crystal & space group & system & theory & remark & gold Bader net charge at a total defect charge of -1 [e] \\
\hline
monoclinic Ga2O3 & - & interstitial Au atom (Au_i) & r2SCAN & - & -0.41 \\
zinc-blende GaSb & F-43m & interstitial Au & r2SCAN+rVV10 & this charge state isn't settled & -0.76 \\